Calculated properties

PBE predicts that wurtzite AlAs [P63mc] has a maximum zone-centre vibrational frequency of the computational cell of 349.3 cm⁻¹.
MACE-MPA-0 (machine-learned potential) predicts that orthorhombic LaTi2BiO6 [Pmm2] has a maximum zone-centre vibrational frequency of the computational cell of 684.6 cm⁻¹.
MACE-MPA-0 (machine-learned potential) predicts that rhombohedral SrCaBr2Cl2 [R3m] has a maximum zone-centre vibrational frequency of the computational cell of 167.5 cm⁻¹.
PBE gives K3NaTa2Nb2O12 [P-4m2] a maximum zone-centre vibrational frequency of the computational cell of 885.3 cm⁻¹.
BLYP predicts that tetragonal SrCaHgSn [I-4m2] has a maximum zone-centre vibrational frequency of the computational cell of 152.7 cm⁻¹ and an excess enthalpy over a mechanical mixture of Fm-3m Sr2HgSn and Fm-3m Ca2HgSn of 10.77 meV per atom.
PBE+D3(BJ) gives tetragonal SbOBr [P4/nmm] a maximum zone-centre vibrational frequency of the computational cell of 465.8 cm⁻¹.
MACE-MPA-0 (machine-learned potential) gives IrRhPt2O8 [Pmmm] a maximum zone-centre vibrational frequency of the computational cell of 622.1 cm⁻¹.
r2SCAN gives La2LuScO6 [P3m1] a maximum zone-centre vibrational frequency of the computational cell of 642.3 cm⁻¹.
MACE-MPA-0 (machine-learned potential) predicts that cubic perovskite CaRuO3 has a maximum zone-centre vibrational frequency of the computational cell of 743.2 cm⁻¹.
PET-OMat-S (machine-learned potential) predicts that monoclinic Cs2Ag4Cl4IBr [Pm] has a maximum zone-centre vibrational frequency of the computational cell of 199.9 cm⁻¹.
PBEsol predicts that hexagonal Sn3Ge3P8 [P-6] has a maximum zone-centre vibrational frequency of the computational cell of 418.6 cm⁻¹.
SevenNet-l3i5 (machine-learned potential) gives wurtzite SnC a maximum zone-centre vibrational frequency of the computational cell of 615.1 cm⁻¹.
r2SCAN gives cubic K4Br3Cl [Pm-3m] a maximum zone-centre vibrational frequency of the computational cell of 136.0 cm⁻¹ and an excess enthalpy over a mechanical mixture of Fm-3m KCl and Fm-3m KBr of 7.035 meV per atom.
PBE predicts that In4P3N [P-43m] has a maximum zone-centre vibrational frequency of the computational cell of 406.3 cm⁻¹ and an excess enthalpy over a mechanical mixture of F-43m InP and F-43m InN of 94.59 meV per atom.
PET-OMat-S (machine-learned potential) predicts that orthorhombic Si3Ge2C3 [Cmm2] has a maximum zone-centre vibrational frequency of the computational cell of 674.7 cm⁻¹ and an excess enthalpy over a mechanical mixture of P-43m Si5C3 and P-43m Ge5C3 of 25.56 meV per atom.
PBE gives a sheet of Bi3SbS6 a maximum zone-centre vibrational frequency of the computational cell of 300.7 cm⁻¹ and a mixing energy relative to isostructural Sb2S3 and Bi2S3 sheets of 11.51 meV per atom.
r2SCAN gives rock-salt LiCl [Fm-3m] (remark: doubtful) a maximum zone-centre vibrational frequency of the computational cell of 284.5 cm⁻¹.
PET-OMAD-S (machine-learned potential) predicts that monoclinic Sb4Sn3Ge5 [P2] has a maximum zone-centre vibrational frequency of the computational cell of 150.3 cm⁻¹.
PBE gives a sheet of Bi2Sb2SeTe2S3 a maximum zone-centre vibrational frequency of the computational cell of 244.2 cm⁻¹.
SevenNet-0 (machine-learned potential) predicts that tetragonal PbB2C2 [I4/mcm] has a maximum zone-centre vibrational frequency of the computational cell of 1381 cm⁻¹.
PET-OMAD-S (machine-learned potential) predicts that orthorhombic Au2In4AgSn3 [Amm2] has a maximum zone-centre vibrational frequency of the computational cell of 118.7 cm⁻¹.
PBEsol gives cubic SrCaHfGeO6 [F-43m] a maximum zone-centre vibrational frequency of the computational cell of 865.0 cm⁻¹.
LDA predicts that CuAu-I-type Ga2SbAs has a maximum zone-centre vibrational frequency of the computational cell of 242.9 cm⁻¹.
PBE gives tetragonal BaSrTi2O6 [I4mm] a maximum zone-centre vibrational frequency of the computational cell of 767.6 cm⁻¹.
PBEsol gives MgZnSe2 [P4/mmm] a maximum zone-centre vibrational frequency of the computational cell of 244.5 cm⁻¹ and an excess enthalpy over a mechanical mixture of Fm-3m MgSe and Fm-3m ZnSe of 16.03 meV per atom.
PBEsol gives reidite (ZrSiO4) [I41/a] a maximum zone-centre vibrational frequency of the computational cell of 875.0 cm⁻¹.
EAM (force field) gives Cu3NiAl4 [Im-3m] a maximum zone-centre vibrational frequency of the computational cell of 310.6 cm⁻¹ and an excess enthalpy over a mechanical mixture of Pm-3m NiAl and Pm-3m CuAl of 1.598 meV per atom.
SevenNet-0 (machine-learned potential) predicts that monoclinic Ba4Cl5F3 [Pm] has a maximum zone-centre vibrational frequency of the computational cell of 257.3 cm⁻¹.
r2SCAN gives Al3BP4 [P-43m] a maximum zone-centre vibrational frequency of the computational cell of 572.0 cm⁻¹ and an excess enthalpy over a mechanical mixture of F-43m AlP and F-43m BP of 172.7 meV per atom.
PBEsol gives luzonite AlGa3As4 [P-43m] a maximum zone-centre vibrational frequency of the computational cell of 355.2 cm⁻¹ and an excess enthalpy over a mechanical mixture of F-43m GaAs and F-43m AlAs of 3.286 meV per atom.
PBEsol gives rhombohedral Hg2Zn8SeS5Te4 [R3m] a maximum zone-centre vibrational frequency of the computational cell of 324.1 cm⁻¹.
PBEsol gives spinel MgGa2O4 [Fd-3m] a maximum zone-centre vibrational frequency of the computational cell of 678.7 cm⁻¹.